## wet-etch step in which HF in water breaks the Ge-O bond of Ge(OH)₃-OSi(OH)₃ (cluster model of the oxide formed on SiGe), 3 extra explicit H2O, [etchant] = 1 M, associative pathway
r2SCAN-D4/SMD//B3LYP-D4 results
remark: this method missed its lab check
Gibbs free energy of the product complex relative to the separated reactants at 25 °C: 8.1 kJ mol⁻¹

## HfSiO4 (I41/amd), vacancy of O next to a vacancy of O, charge -3, spin 1/2, about C1 symmetry, nucleus: Si with 4 O at 1.59 to 1.64 Å, 3.21 Å from the atom with the most spin
r2SCAN on HSE06 geometries results
Voronoi atomic spin population ρ: 0.006 electrons

## Ba-doped polar orthorhombic ZrO₂ (Pca2₁) with Ba on 6.25% of cation sites and charge-compensating vacancies on 3.12% of O sites, stress-free, one Zr₃₀Ba₂O₆₂ SQS, monodomain, 1 = long axis, 3 = polarization direction with fluorite as the nonpolar reference
HSE06 hybrid DFT results
remark: not checked against measurements
stiffness coefficient C44: 80 GPa
stiffness coefficient C55: 63 GPa
stiffness coefficient C66: 85 GPa

## substitutional W on one Al site 2.3 Å below the Al-terminated θ-CuAl₂(001) surface
rev-vdW-DF2 results
h_W above the clean-surface top atomic plane: -2.33 angstrom
off-site displacement of W: 0.21 angstrom
minimum W–Al interatomic distance: 2.61 angstrom
minimum W–Cu interatomic distance: 2.66 angstrom
AIM atomic charge q_W: -0.93 e
maximum displacement of the host atoms: 0.31 angstrom

## Y-O bond-breaking reaction in wet etching of Y silicate by aqueous H₃PO₄ (cluster model Y(OH)₂(H₂O)-OSi(OH)₃), 3 additional explicit waters, etchant concentration 1 mol/L, via initial coordination of the entering group to the metal
ωB97M-V/SMD//B3LYP-D4 results
remark: this method missed its lab check; rough, as its top isn't a saddle; the metal has fewer neighbors than in many solids, so may react far more easily than its film; the metal may hold too few waters; ωB97M-V's barriers on metals are below measured ones; forms with a further bridge, which can be much lower, were left out
gas-phase electronic component of the free-energy barrier at 25 °C: 204.2 kJ mol⁻¹
continuum solvation contribution to ΔG‡ at 25 °C: -147.8 kJ mol⁻¹
ZPE correction to the activation free energy at 25 °C: -3.4 kJ mol⁻¹
finite-temperature enthalpy correction to the Gibbs free energy barrier (without ZPVE) at 25 °C: -2.7 kJ mol⁻¹
−TΔS contribution to ΔG‡ at 25 °C: 3.6 kJ mol⁻¹

## the gas-phase dissociative electron attachment e⁻ + GaMe2(vinyl) → GaMe2⁻ + C2H3
ωB97M-V//ωB97X-D3(BJ) results
remark: not checked against measurements
0 K thermochemical threshold energy: 2.64 eV

## Zr-doped In₂O₃ (Ia-3, 6.25% of In sites substituted, 1.9×10²¹ cm⁻³), periodically repeated neutral dopants, site with 6 O neighbors and point symmetry 2, r2SCAN lattice constants of the pristine host, no SOC
r2SCAN meta-GGA results
remark: not checked against measurements; another form is close in energy, and other methods may prefer it
valence-band shift ΔEv relative to the undoped crystal, aligned at the host cores: -0.105 eV
VBM spectral weight: 90 %
atom-projected weight of Zr at the valence band edge EV: 0.2 %
shift of the conduction band minimum on doping, referenced to the host atomic cores: 0.111 eV
spectral weight retained by the conduction band edge: 95 %
Zr character at the bottom of the conduction band: 1.1 %

## Al_Rh at the Σ3 (112)[11̄0] STGB in CsCl-type RhAl, Γ = 1/0.87 nm⁻² (antisite atoms)
RPBE results
remark: not checked against measurements
segregation energy at the most stable site, relative to a substitutional site in bulk RhAl (negative = favorable segregation): -1.19 eV

## CH₂NH₂ on the Ni/Si-terminated NiSi(010) surface (b < a < c setting)
rev-vdW-DF2 results
minimum bond length from adsorbed-species carbon to surface silicon: 1.95 angstrom
minimum bond length from adsorbed-species nitrogen to surface silicon: 1.98 angstrom
r(C–H) within the adsorbate: 1.10 angstrom
r(C–N) within the adsorbate: 1.50 angstrom
d_max(N-H) within the adsorbate: 1.04 angstrom

## ordered Hf₀.₅Zr₀.₅O₂ (Cmmm), O-site Si (Si(O)), site 4g, first coordination shell of 1 Hf and 2 Zr, d_avg = 2.10 Å
r2SCAN meta-GGA results
net atomic charge of Si from Bader analysis, defect charge state +6: 3.30 e
net atomic charge of Si from Bader analysis, defect charge state +4: 1.87 e
net atomic charge of Si from Bader analysis, defect charge state 0: -0.20 e
net atomic charge of Si from Bader analysis, defect charge state -2: -1.56 e
net atomic charge of Si from Bader analysis, defect charge state -3: -1.65 e

## α-cristobalite SiO2(101) with 4.9 single silanols per nm², reaction O-Ru(EtCp)* + H2O + H2O → O-Ru(OH)* + EtCpH + H2O (co-reactant's ligand exchange; following O-H* + Ru(EtCp)(dmpd) → O-Ru(EtCp)* + Hdmpd; the grafted Ru is bonded to one O and one OH of the surface; dmpd = 2,4-dimethylpentadienyl), 1.63 nm² cell
r2SCAN+rVV10 results
remark: other bonds change too
change in the reaction energy on including ZPE, for separated reactants going to separated products: 0.02 eV

## ion-pair production in the gas phase (e + HfF₂(OH)₂ → HfF(OH)₂⁺ + F⁻ + e)
B2GP-PLYP-D3(BJ)//ωB97X-D3(BJ) results
remark: not checked against measurements
0 K thermochemical threshold energy: 10.48 eV